cubic indium oxide, interstitial P atom (P_{i}), in the q = +5 charge state / DFT (r2SCAN) (remark: rough, as an atom is too loosely held to be harmonic) / P self-force constant along the softest principal axis: 53.8 eV/Å² / on-site force constant of P along the intermediate principal axis: 60.8 eV/Å² / largest eigenvalue of the on-site force-constant matrix of P: 64.2 eV/Å²